Task: estimate the r2SCAN result for CaPdGaSn [R3m].
Answer: spectral width of the indefinite-permittivity range 0.00 eV and mean ε2 over 800–2500 nm (interband only, no Drude term) 22

Q: What does r2SCAN give for Sr2Pd2Ge [C2/c]?
A: The spectral width of the indefinite-permittivity range is 0.00 eV and the mean ε2 over 800–2500 nm (interband only, no Drude term) is 24.

Task: estimate the r2SCAN result for VCo7 [P-6m2].
Answer: spectral width of the indefinite-permittivity range 0.00 eV and mean ε2 over 800–2500 nm (interband only, no Drude term) 50

Task: estimate the r2SCAN result for Cu4In3Sn [Pmm2].
Answer: spectral width of the indefinite-permittivity range 0.00 eV and mean ε2 over 800–2500 nm (interband only, no Drude term) 47

Task: estimate the r2SCAN result for Sr2Pt4SnAs3 [P-4m2].
Answer: spectral width of the indefinite-permittivity range 0.00 eV and mean ε2 over 800–2500 nm (interband only, no Drude term) 28

Q: What does r2SCAN give for Pt4Sb3As [P-6m2]?
A: The spectral width of the indefinite-permittivity range is 0.00 eV and the mean ε2 over 800–2500 nm (interband only, no Drude term) is 48.

Q: What does r2SCAN give for MgPt2Zn5 [Immm]?
A: The spectral width of the indefinite-permittivity range is 0.00 eV and the mean ε2 over 800–2500 nm (interband only, no Drude term) is 42.

Task: estimate the r2SCAN result for La3Si2 [Immm].
Answer: spectral width of the indefinite-permittivity range 0.00 eV and mean ε2 over 800–2500 nm (interband only, no Drude term) 30

Q: What does r2SCAN give for La2AgAu [Pm]?
A: The spectral width of the indefinite-permittivity range is 0.00 eV and the mean ε2 over 800–2500 nm (interband only, no Drude term) is 40.

Q: What does r2SCAN give for Zn4Ga3Al [C2/m]?
A: The spectral width of the indefinite-permittivity range is 0.00 eV and the mean ε2 over 800–2500 nm (interband only, no Drude term) is 72.

Task: estimate the r2SCAN result for ZrPd3In2 [P-3m1].
Answer: spectral width of the indefinite-permittivity range 0.00 eV and mean ε2 over 800–2500 nm (interband only, no Drude term) 34

Task: estimate the r2SCAN result for RhZnSn [P4/nmm].
Answer: spectral width of the indefinite-permittivity range 0.00 eV and mean ε2 over 800–2500 nm (interband only, no Drude term) 28

Q: What does r²SCAN+rVV10 give for AuGe4Te5 [I4/mmm]?
A: The spectral width of the indefinite-permittivity range is 0.00 eV and the mean ε2 over 800–2500 nm (interband only, no Drude term) is 82.

Q: What does r2SCAN give for Zn5Al4 [I4/mmm]?
A: The spectral width of the indefinite-permittivity range is 0.00 eV and the mean ε2 over 800–2500 nm (interband only, no Drude term) is 23.

Task: estimate the r2SCAN result for NiPd3Te2 [Ibam].
Answer: spectral width of the indefinite-permittivity range 0.00 eV and mean ε2 over 800–2500 nm (interband only, no Drude term) 31

Q: What does r2SCAN give for Ca3Zn2In [Cmmm]?
A: The spectral width of the indefinite-permittivity range is 0.00 eV and the mean ε2 over 800–2500 nm (interband only, no Drude term) is 16.

Q: What does r2SCAN give for MgMo4Rh5 [P4/mmm]?
A: The spectral width of the indefinite-permittivity range is 0.00 eV and the mean ε2 over 800–2500 nm (interband only, no Drude term) is 47.

Q: What does r2SCAN give for LaPt2Al [P63/mmc]?
A: The spectral width of the indefinite-permittivity range is 0.00 eV and the mean ε2 over 800–2500 nm (interband only, no Drude term) is 35.

Q: What does r2SCAN give for Ca3Mg2Cu4 [C2/m]?
A: The spectral width of the indefinite-permittivity range is 0.00 eV and the mean ε2 over 800–2500 nm (interband only, no Drude term) is 34.

Q: What does r2SCAN give for LaMg2Cu2 [I4/mmm]?
A: The spectral width of the indefinite-permittivity range is 0.00 eV and the mean ε2 over 800–2500 nm (interband only, no Drude term) is 34.

Task: estimate the r2SCAN result for Ti [Cmcm].
Answer: spectral width of the indefinite-permittivity range 0.00 eV and mean ε2 over 800–2500 nm (interband only, no Drude term) 38

Q: What does r2SCAN give for Cu5AuZn4 [P4/mmm]?
A: The spectral width of the indefinite-permittivity range is 0.00 eV and the mean ε2 over 800–2500 nm (interband only, no Drude term) is 21.

Q: What does r2SCAN give for Pt12Cu3Al [P4/mmm]?
A: The spectral width of the indefinite-permittivity range is 0.00 eV and the mean ε2 over 800–2500 nm (interband only, no Drude term) is 63.

Task: estimate the r2SCAN result for YMg6Zr [P-6m2].
Answer: spectral width of the indefinite-permittivity range 0.00 eV and mean ε2 over 800–2500 nm (interband only, no Drude term) 36